DFT results

1. vanadium aluminum carbide (VAl3C3) (space group R3m): PBEsol (remark: the magnetic order is undecided) total magnetic moment per atom 0.00 μB per atom